First-principles data

formula & case & method & remark & result \\
\hline
amorphous In-Ga-Zn oxide (In:Ga:Zn = 1:4:1) & Ga atom (bonded to 4 O at 1.80 to 1.87 Å) (the higher in coupling of 2 such), defect-free, quenched sample 6 & LAK on r2SCAN geometries & such values missed their lab check; a learned potential made the glass & C_Q (e²qQ/h) of ⁷¹Ga 18.1 MHz \\
a-InGaO (In:Ga = 1:5) & Ga atom (bonded to 4 O; to 5 O without the defect; 2.27 Å from the defect) at an O vacancy (charge +2; the missing O was bonded to 4 Ga; nearest metals Ga at 2.1 Å, Ga at 2.3 Å, Ga at 2.4 Å, Ga at 2.7 Å and Ga at 3.1 Å) & r2SCAN & such values missed their lab check; a learned potential made the glass; includes a lasting rearrangement of the glass & C_Q (e²qQ/h) of ⁷¹Ga -16.7 MHz; quadrupole asymmetry parameter η 0.30 \\
a-GaZnO (Ga:Zn = 1:1) & Ga atom (neighbours O at 1.82, 1.83 and 1.88 Å; H at 1.63 Å; nearest metal Ga at 3.03 Å; 1.63 Å from the defect) at an O vacancy holding one H (charge -1; as H on metal; the missing O was bonded to 1 Ga and 2 Zn; nearest metals Ga at 1.7 Å, Zn at 2.0 Å, Zn at 2.3 Å, Zn at 2.8 Å and Ga at 3.6 Å) & HSE06 on r2SCAN geometries & such values missed their lab check; a learned potential made the glass; it may ionize in a larger cell; metals trap two of the electrons; the sign means little, as η is near 1 & C_Q (e²qQ/h) of ⁷¹Ga -9.2 MHz; quadrupole asymmetry parameter η 0.98 \\
a-InGaO (In:Ga = 2:1) & Ga atom (bonded to 4 O; to 5 O without the defect; 2.81 Å from the defect) at an O vacancy (charge +2; the missing O was bonded to 3 Ga; nearest metals Ga at 2.2 Å, Ga at 2.5 Å, Ga at 2.6 Å, Ga at 2.8 Å and Ga at 3.1 Å) & HSE06 on r2SCAN geometries & such values missed their lab check; a learned potential made the glass; the structure isn't a minimum in HSE06 & C_Q (e²qQ/h) of ⁷¹Ga 34.6 MHz \\
amorphous InGaZnO4 of low density (5.24 g/cm³) & Ga atom (bonded to 5 O; 3.66 Å from the defect) at an O vacancy holding one H (charge -1; as H on metal; the missing O was bonded to 2 In and 1 Zn; nearest metals In at 1.5 Å, In at 1.8 Å, Zn at 2.1 Å, Ga at 3.3 Å and Zn at 3.5 Å) & HSE06 on r2SCAN geometries & such values missed their lab check; a learned potential made the glass; it may ionize in a larger cell; metals trap two of the electrons, and in HSE06 such forms are almost never as stable as charge +1 & C_Q (e²qQ/h) of ⁷¹Ga 14.3 MHz \\
a-GaZnO (Ga:Zn = 5:1) & Ga atom (bonded to 4 O; 2.88 Å from the defect) at an O vacancy holding one H (charge +1; as H on metal; the missing O was bonded to 2 Ga and 1 Zn; nearest metals Ga at 2.0 Å, Ga at 2.0 Å, Zn at 2.6 Å, Ga at 3.1 Å and Ga at 3.3 Å) & LAK on r2SCAN geometries & such values missed their lab check; a learned potential made the glass & C_Q (e²qQ/h) of ⁷¹Ga 16.6 MHz \\
a-InGaO (In:Ga = 1:2) & Ga atom (neighbours O at 1.84, 1.88 and 1.90 Å; H at 1.51 Å; nearest metal In at 2.85 Å; 1.51 Å from the defect) at an O vacancy holding one H (charge -1; as H on metal; the missing O was bonded to 1 In and 2 Ga; nearest metals Ga at 1.7 Å, Ga at 1.9 Å, In at 2.2 Å, In at 3.2 Å and Ga at 3.5 Å) & HSE06 on r2SCAN geometries & such values missed their lab check; a learned potential made the glass; the structure isn't a minimum in HSE06; metals trap two of the electrons, and in HSE06 such forms are almost never as stable as charge +1 & C_Q (e²qQ/h) of ⁷¹Ga -35.0 MHz; quadrupole asymmetry parameter η 0.24 \\
amorphous-phase Ga$_2$O$_3$ & Ga atom (bonded to 4 O; 3.50 Å from the defect) at an O vacancy with one H 3.0 Å away (charge -1; as H on metal; the missing O was bonded to 3 Ga; the metals nearest to the vacant site are Ga at 1.0 Å, Ga at 1.8 Å, Ga at 2.5 Å, Ga at 3.0 Å and Ga at 3.2 Å) & LAK on r2SCAN geometries & such values missed their lab check; a learned potential made the glass; metals trap two of the electrons; includes a lasting rearrangement of the glass; the sign means little, as η is near 1 & C_Q (e²qQ/h) of ⁷¹Ga -12.8 MHz \\
a-GaZnO (Ga:Zn = 2:1) & Ga atom (bonded to 4 O; to 5 O without the defect; 2.43 Å from the defect) at an O vacancy (charge +2; the missing O was bonded to 2 Ga and 2 Zn; nearest metals Ga at 2.1 Å, Zn at 2.2 Å, Ga at 2.4 Å, Ga at 3.5 Å and Zn at 3.5 Å) & r2SCAN & such values missed their lab check; a learned potential made the glass; includes a lasting rearrangement of the glass & C_Q (e²qQ/h) of ⁷¹Ga 26.1 MHz; quadrupole asymmetry parameter η 0.36 \\
a-InGaZnO (In:Ga:Zn = 1:2:1) & Ga atom (neighbours O at 1.79, 1.80, 1.88 and 1.90 Å; nearest metal Ga at 3.12 Å; 2.42 Å from the defect) at interstitial H (charge +1; as a hydroxyl; nearest metals Ga at 2.4 Å, Ga at 2.5 Å, Zn at 2.9 Å, In at 3.1 Å and Ga at 3.2 Å) & r2SCAN & such values missed their lab check; a learned potential made the glass & C_Q (e²qQ/h) of ⁷¹Ga 14.6 MHz; quadrupole asymmetry parameter η 0.84 \\
amorphous In-Ga-Zn oxide (In:Ga:Zn = 2:3:1) & Ga atom (bonded to 4 O; 3.40 Å from the defect) (the lower in coupling of 2 such) at an O vacancy holding one H (charge -1; as H on metal; the missing O was bonded to 2 In, 1 Ga and 1 Zn; nearest metals In at 2.1 Å, Zn at 2.1 Å, Ga at 2.3 Å, In at 2.9 Å and Ga at 3.4 Å) & LAK on r2SCAN geometries & such values missed their lab check; a learned potential made the glass; it may ionize in a larger cell; metals trap two of the electrons, and in HSE06 such forms are almost never as stable as charge +1 & C_Q (e²qQ/h) of ⁷¹Ga -13.1 MHz \\
a-GaZnO (Ga:Zn = 1:5) & Ga atom (bonded to 4 O; 2.80 Å from the defect) at interstitial H (charge +1; as a hydroxyl; nearest metals Zn at 2.4 Å, Zn at 2.5 Å, Zn at 2.6 Å, Zn at 2.6 Å and Ga at 2.8 Å) & r2SCAN & such values missed their lab check; a learned potential made the glass & C_Q (e²qQ/h) of ⁷¹Ga -14.4 MHz; quadrupole asymmetry parameter η 0.58 \\
a-InGaZnO (In:Ga:Zn = 1:3:2) & Ga atom (bonded to 4 O; 2.30 Å from the defect) at an O vacancy with one H 3.9 Å away (charge -1; as H on metal; the missing O was bonded to 2 Ga and 1 Zn; the metals nearest to the vacant site are Zn at 1.2 Å, Ga at 1.8 Å, Ga at 2.2 Å, Zn at 3.1 Å and Zn at 3.6 Å) & r2SCAN & such values missed their lab check; a learned potential made the glass; metals trap two of the electrons, and in HSE06 such forms are almost never as stable as charge +1; includes a lasting rearrangement of the glass & C_Q (e²qQ/h) of ⁷¹Ga 13.7 MHz; quadrupole asymmetry parameter η 0.47 \\
a-InGaZnO (In:Ga:Zn = 2:1:2) & Ga atom (bonded to 4 O; 3.69 Å from the defect) at interstitial H (charge +1; as a hydroxyl; nearest metals Ga at 2.4 Å, Zn at 2.4 Å, Ga at 2.9 Å, Zn at 3.0 Å and In at 3.3 Å) & LAK on r2SCAN geometries & such values missed their lab check; a learned potential made the glass & C_Q (e²qQ/h) of ⁷¹Ga -14.9 MHz \\
a-InGaZnO (In:Ga:Zn = 1:3:6) & Ga atom (bonded to 4 O at 1.83 to 1.93 Å), non-defective cell, melt-quench realization 5 & r2SCAN with semicore states & such values missed their lab check; a learned potential made the glass; the sign means little, as η is near 1 & C_Q (e²qQ/h) of ⁷¹Ga 11.0 MHz \\
a-InGaO (In:Ga = 1:1) & Ga atom (bonded to 4 O at 1.84 to 1.87 Å), non-defective cell, melt-quench realization 7 & LAK on r2SCAN geometries & such values missed their lab check; a learned potential made the glass; the sign means little, as η is near 1 & C_Q (e²qQ/h) of ⁷¹Ga 7.8 MHz \\
amorphous In-Ga-Zn oxide (In:Ga:Zn = 2:1:3) & Ga atom (bonded to 5 O; to 4 O without the defect; 3.85 Å from the defect) at interstitial H (charge -1; as H on metal; nearest metals Zn at 1.7 Å, Zn at 1.9 Å, Zn at 2.5 Å, Zn at 2.8 Å and Zn at 3.1 Å) & r2SCAN & such values missed their lab check; a learned potential made the glass; usually not the lowest form at this charge; includes a lasting rearrangement of the glass & C_Q (e²qQ/h) of ⁷¹Ga -7.6 MHz; quadrupole asymmetry parameter η 0.25 \\
amorphous In-Ga-Zn oxide (In:Ga:Zn = 1:1:2) & Ga atom (bonded to 4 O; 3.84 Å from the defect) at an O vacancy (charge +2; the missing O was bonded to 4 Zn; nearest metals Zn at 2.2 Å, Zn at 2.5 Å, Zn at 2.6 Å, Ga at 3.3 Å and Ga at 3.6 Å) & HSE06 on r2SCAN geometries & such values missed their lab check; a learned potential made the glass & C_Q (e²qQ/h) of ⁷¹Ga -13.2 MHz \\
amorphous Ga-Zn oxide (Ga:Zn = 1:2) & Ga atom (bonded to 4 O; 3.94 Å from the defect) at interstitial H (charge -1; as H on metal; nearest metals Zn at 1.7 Å, Zn at 1.8 Å, Zn at 2.7 Å, Zn at 3.0 Å and Zn at 3.3 Å) & r2SCAN & such values missed their lab check; a learned potential made the glass; usually not the lowest form at this charge; includes a lasting rearrangement of the glass & C_Q (e²qQ/h) of ⁷¹Ga -19.0 MHz; quadrupole asymmetry parameter η 0.43 \\
a-InGaZnO (In:Ga:Zn = 4:1:1) & Ga atom (bonded to 5 O at 1.83 to 2.08 Å), non-defective cell, melt-quench realization 5 & r2SCAN with semicore states & such values missed their lab check; a learned potential made the glass & C_Q (e²qQ/h) of ⁷¹Ga 16.0 MHz \\